Simulation summary

At the rev-vdW-DF2 level, MoF3 adsorbed on Mo(110) (remark: this method missed its lab check; some starts fell apart, so it may be short-lived) shows a surface binding energy of the adsorbate, E_b (negative if bound) of -4.28 eV and a formation energy E_f with respect to solid molybdenum and gaseous HF and H2 of -2.77 eV.
At the RPBE//rev-vdW-DF2 level, the reaction cyclo[C(CH2CH3)(SiCl)CHCHCHCH]* → cyclo[C(CH2CH3)(Si)CHCHCHCH]* + Cl* on Ni/Si-terminated NiSi(010) (axes b < a < c) shows an activation barrier relative to the adsorbed reactant of 0.36 eV.
According to r2SCAN meta-GGA, an O atom (bonded to 2 In, 1 Ga and 1 Zn at 1.87 to 2.50 Å) in amorphous InGaZnO4 with a low mass density of 5.53 g cm⁻³ (defect-free, quenched sample 6) (remark: such values missed their lab check; a learned potential made the glass) has a ¹⁷O quadrupole coupling constant (C_Q) of -2.83 MHz and an electric-field-gradient (EFG) asymmetry η of 0.44.
According to LAK on r2SCAN geometries, a Zn atom (bonded to 4 O; 2.75 Å from the defect) at interstitial H (charge +1; as a hydroxyl; nearest metals Ga at 2.3 Å, Zn at 2.4 Å, Zn at 2.7 Å, Zn at 2.7 Å and Ga at 3.2 Å) in amorphous oxide with a metal composition of In:Ga:Zn = 1:3:2 (remark: such values missed their lab check; a learned potential made the glass) has a nuclear quadrupole coupling constant C_Q of ⁶⁷Zn of 46.1 MHz.
According to r2SCAN meta-GGA, interstitial Ta in alpha-Al2O3 [R-3c] (charge +3, atom: Al with 3 O at 1.76 Å, 2.5 Å from the defect) has a QTAIM atomic charge of Al in the ground state of 2.36 e and a Bader charge difference Δq of Al (defective minus pristine crystal) of -0.15 e.
At the RPBE//rev-vdW-DF2 level, the ALD surface step Al(N(CH3)2)Cl2* → AlCl2* + N(CH3)2* on the Al/Ir-terminated IrAl(110) slab (remark: this method puts whole depositions too far uphill) shows a reaction energy for separately adsorbed reactants and products of 0.36 eV.
According to ωB97M-V//ωB97X-D3(BJ), the gas-phase electron-impact dissociative ionization e + CI3 → CI2⁺ + I + 2e (remark: not checked against measurements) has a minimum energy thermochemically required for the reaction at 0 K of 10.06 eV.
According to B2GP-PLYP-D3(BJ)//ωB97X-D3(BJ), the gas-phase dissociative ionization e⁻ + EtPO3H2 → PO(OH)2⁺ + C2H5 + 2 e⁻ (parent molecule: ethylphosphonic acid) (remark: not checked against measurements) has a minimum energy thermochemically required for the reaction at 0 K of 11.85 eV.
At the r2SCAN+rVV10 level, Pt(MeCp)Me3 adsorbed on bare monoclinic HfO2(-111) (coverage 0.76 per nm², intact) (remark: not checked against measurements) shows an adsorption energy, negative when adsorption is favourable of -1.14 eV.
At the r2SCAN meta-GGA level, a Cl interstitial defect in tetragonal HfSiO4 [I41/amd] (remark: the guest may have taken a host atom's site; this charge state isn't settled) shows a Cl–Hf nearest-neighbour bond length for charge -3 of 2.39 Å.
At the PBE0-D3(BJ)/SMD//B3LYP-D4 level, the aqueous cleavage of the Ti-N bond of Ti(OOH)(OH)2-NHTi(OH)3 (a cluster model of titanium nitride in peroxide) by acid hydrolysis with H3O⁺ (3 further explicit waters, etchant at 1 mol/L, hydrolysis) (remark: this method missed its lab check; includes the metal's uptake of water; the metal may hold too few waters; forms with a further bridge, which can be much lower, were left out) shows a Gibbs free energy of association of the separated reactants into the reactant complex at 25 °C of -8.5 kJ mol⁻¹, a free energy barrier to Ti–N bond breaking measured from the isolated reactants at 25 °C of 23.5 kJ mol⁻¹ and a relative Gibbs energy of the post-reaction complex (25 °C, separated reactants as zero) of -67.6 kJ mol⁻¹.
At the harmonic transition-state theory on RPBE//rev-vdW-DF2 level, the reaction CH2C(CH2)CH2O* → CH2C(CH2)CHO* + H* on Ru(0001) shows a log10 k_f(200 °C) in s⁻¹ of 10.6, a log10 k_f(300 °C) in s⁻¹ of 11.1, a log10 k_f(400 °C) in s⁻¹ of 11.5 and a log10 of the reverse rate coefficient in s⁻¹ per surface site at 300 °C, for unit coverages of the reacting species of 6.6.
According to RPBE//r2SCAN+rVV10, a rearranged form of α-cristobalite SiO2(101) with NH2, after replacing 0.6 NH2 per nm² by Cl (1.63 nm² cell) (remark: the surface is metastable, as it has a lower form) has a ΔE_vac vs. the unmodified surface (referenced to the potential deep in the slab) of 0.27 eV.
According to r2SCAN meta-GGA, wurtzite AlN with 16.7% In on the cation sublattice ((0001) film at -1% biaxial strain, one quasi-random Al40In8N48 cell) (remark: the same calculation in r2SCAN+rVV10 missed its lab check) has an ε_∞ perpendicular to c of 4.54 and an out-of-plane optical dielectric constant (parallel to c) of 4.77.
At the LAK on r2SCAN geometries level, an O atom (bonded to 4 In; 3.91 Å from the defect) at an O vacancy holding one H (charge -1; as H on metal; the missing O was bonded to 3 In and 1 Zn; nearest metals In at 1.7 Å, In at 2.3 Å, In at 2.5 Å, In at 2.5 Å and Zn at 3.5 Å) in a-In-Zn-O (cation ratio In:Zn = 1:1) (remark: such values missed their lab check; a learned potential made the glass; it may ionize in a larger cell; metals trap two of the electrons, and in HSE06 such forms are almost never as stable as charge +1) shows a ¹⁷O quadrupole coupling constant (C_Q) of -2.21 MHz.
At the r2SCAN with HSE06 band edges level, a C interstitial defect in m-ZrO2 (remark: a lower state may be missing; a charge may not be stable) shows a ZPL position for hole capture by a center of charge +1 of 3.45 eV, a Franck-Condon shift d_FC for capture of a hole by a center of charge +1 of 1.46 eV, an average phonon energy for hole capture in charge state +1 of 77 meV, a lower bound to the Huang-Rhys S factor for hole capture at a centre in charge state +1 of 19.0, a ΔE_b (classical, nonradiative hole capture, q = +1) of 0.68 eV and a spectral width of the emission at T = 300 K (h⁺ capture, initial q = +1) of 0.83 eV.
At the ωB97M-V without VV10//ωB97X-D3(BJ) level, gaseous Sr(allyl)2 (name: bis(allyl)strontium) shows an electric dipole moment of 0.91 D.
At the scalar-relativistic MP2 level, a single gas-phase pair of neutral Y and In atoms (lowest electronic state found, relative to the separate atoms) (remark: not checked against measurements; less sure, as one determinant describes the pair poorly) shows an E_int at R = 2.2 Å of 2.001 eV, an E_int at R = 2.4 Å of 0.287 eV and an E_int at R = 2.6 Å of -0.541 eV.
At the r2SCAN meta-GGA level, a Cl interstitial defect in sinoite (Si2N2O) (in the lowest form on its migration path) (remark: not checked against measurements) shows a P_min (q = -1, E_F at VBM), lowest principal value of the elastic dipole tensor P_ij (P > 0 for expansion) of 12.5 eV, a middle eigenvalue of the elastic dipole tensor, charge state -1, E_F at the valence band maximum (positive for lattice expansion) of 15.7 eV and a P_max(q = -1, E_F = E_VBM), largest eigenvalue of the elastic dipole tensor (positive = expansion) of 16.1 eV.
According to HISS, a single N-for-O substitution in an amorphous oxide with cation composition In:Ga:Zn = 3:2:1 (at an O site originally bonded to Ga at 1.88 Å, Ga at 1.89 Å, In at 2.25 Å, In at 2.29 Å) (remark: a learned potential made the glass; not checked against measurements, and a related check on crystals missed; one site in one model) has an O vacancy filling energy relative to ½N2 (q = 0 empty, q = -1 filled, E_F at the CBM, negative if exothermic) of -0.66 eV and an O vacancy filling energy relative to ½N2 (q = +2 empty, q = -1 filled, E_F at the CBM, negative if exothermic) of -1.87 eV.
At the LAK + Boltzmann transport with a constant mean free path level, Heusler SnPd2Lu (r2SCAN structure) (remark: not checked against measurements) shows an orbital MR (B ⊥ I, Bλ = 100 T nm, three-axis average) of 1.1 %, an orbital MR (B ⊥ I, Bλ = 1000 T nm, three-axis average) of 32 %, a longitudinal orbital magnetoresistance Δρ/ρ at Bℓ = 100 T nm, averaged over three axes of 0.76 % and a longitudinal orbital magnetoresistance Δρ/ρ at Bℓ = 1000 T nm, averaged over three axes of 21 %.
According to r2SCAN molecular dynamics, the recoil ejection of H from the surface of Si0.5Ge0.5(100), with OH on each dimer's Si and H on its Ge, on alternate sides of the row (kick along the outward normal to the H atom, which has 1 H-O bond to the surface and is outermost, 1.22 nm² cell at 0 K, one trajectory after a recoil of 5.239 eV) has a H rise (t = 1.81 fs) of 0.53 Å, a H rise (t = 4.31 fs) of 1.01 Å, a H rise (t = 9.4 fs) of 1.51 Å and a H rise (t = 17.12 fs) of 2.00 Å.
According to r2SCAN meta-GGA, the N-terminated rock-salt TiN(111) / bcc W(110) junction (listed from the bottom up, matched at 9:10 surface cells, strained by up to 0.9%, close-packed rows parallel) (remark: an idealized interface) has an interlayer spacing (between the lower TiN and the upper W) of 1.26 Å, a smallest nearest-neighbour N–W separation between the lower TiN and upper tungsten crystals of 2.08 Å and a smallest nearest-neighbour Ti–W separation between the lower TiN and upper tungsten crystals of 2.95 Å.
At the r2SCAN+rVV10//rev-vdW-DF2 level, SiCl2SiCl3* on Si-terminated C54-TiSi2(111) precovered with 8.8 Si*/nm² (1.36 nm² cell) (remark: the same calculation in rev-vdW-DF2 missed its lab check on clean surfaces) shows a reaction energy to form it from the gases HCl, SiH4 and H2 of -5.11 eV and a shift in adsorption energy vs. the clean surface (positive if weaker) of 0.09 eV.
According to r2SCAN meta-GGA, an In atom (bonded to 5 O; 3.78 Å from the defect) at interstitial H (charge +1; as a hydroxyl; nearest metals In at 2.6 Å, In at 2.7 Å, Zn at 2.7 Å, Zn at 2.8 Å and Zn at 3.0 Å) in amorphous oxide with a metal composition of In:Ga:Zn = 2:1:2 (remark: not checked against measurements; a learned potential made the glass; without the cell's charged background, about 0.2 eV higher per unit of positive charge; with the core hole its sign may differ) has an initial-state ΔBE(In 1s) vs. the In mean in the defect-free film of 0.08 eV and a change in the atom's initial-state In 1s binding energy on introducing the defect of 0.08 eV.
According to LC-ωPBE-D3(BJ)/SMD//B3LYP-D4, the aqueous cleavage of the Si-Br bond of Si(SiH3)3-Br (a cluster model of silicon after a halogen's etch) by HO2⁻ (keeping its O-O bond) (3 further explicit waters, etchant at 1 mol/L, associative path) (remark: this method missed its lab check; rough, as its top isn't a saddle) has an activation free energy at 25 °C (largest rise from the reactants or any earlier minimum) of 35.4 kJ mol⁻¹ and a log₁₀(k_TST/s⁻¹) per bond (25 °C, [etchant] = 1 M) of 6.6.
According to ωB97M-V//ωB97X-D3(BJ), gaseous Te(OH)(OMe) (name: hydroxo(methoxo)tellurium) has a Te 5p AO contribution to the excess-electron MO (optimized anion) of 93 %, an O 2p AO contribution to the excess-electron MO (optimized anion) of 4 % and an excess-electron orbital RMS radius (optimised anion) of 1.7 Å.
According to scalar-relativistic LDA, a single gas-phase pair of neutral S and Mn atoms (lowest electronic state found, spin-unrestricted) (remark: unlike r2SCAN's) has a difference between the numbers of majority- and minority-spin electrons at 1 Å of 1, a difference between the numbers of majority- and minority-spin electrons at 1.1 Å of 3, a difference between the numbers of majority- and minority-spin electrons at 1.2 Å of 1 and a difference between the numbers of majority- and minority-spin electrons at 1.3 Å of 1.
At the rev-vdW-DF2//r2SCAN+rVV10 level, the reaction [C7H5O2]* + MoCl5 → Cl* + [C7H5O2]MoCl4 at a full inhibitor layer of benzoic acid (bound by PhCOOH + NH2* → C7H5O2* + NH3; 4.3 per nm²), less one molecule per cell, on amorphous Si3N4 surface with 4.3 NH2 nm⁻² and 4.3 NH nm⁻² (1.16 nm² cell) (remark: not checked against measurements; its edge-sharing tetrahedra may be unusually reactive; one patch of a glass that a learned potential made; the slab has a lower form) shows an E_TS relative to the separated reactants of 1.54 eV, an E_a from the adsorbed state of 2.15 eV, an energy change of reaction from isolated reactants to adsorbed products of -0.23 eV and a net reaction energy with reactants and products at infinite separation of 0.13 eV.
At the binary-encounter-Bethe (BEB) theory on Hartree-Fock orbitals with an ωB97M-V threshold level, gaseous Ga(allyl)Me (name: (allyl)(methyl)gallium) (remark: not checked against measurements) shows a maximum total electron ionization cross section σ_max of 13.9 Å² and a peak position of the electron-impact ionization cross section of 70 eV.
According to B3LYP-D4/C-PCM with no outer waters, [Cu(C2H3N3)(H2O)2]⁺ in aqueous solution (T-shaped, singlet, ligand bound by 1 ring N, protonated at ring N; ligand, in any protonation state: 1,2,3-triazole) has a bond distance between the copper centre and the N donor in the ligand ring of 1.917 Å, a minimum Cu–O(H2O) bond distance of 1.960 Å and a Cu–H2O bond length (max) of 2.338 Å.
According to ωB97M-V/SMD//B3LYP-D4, the second intermediate in the aqueous cleavage of the Si-C bond of SiF3-CH3 (a cluster model of a low-k organosilicate) by F⁻ with NH4⁺ (3 further explicit waters, etchant at 1 mol/L, its parts already together, associative path; at this point: adduct) has a Si-C WBO (bond to leaving group) of 0.73, an IAO partial charge of the central Si of 1.89 e, a net atomic charge of the leaving C from IAO population analysis of -0.92 e and a Wiberg bond order of the new Si–O bond of 0.31.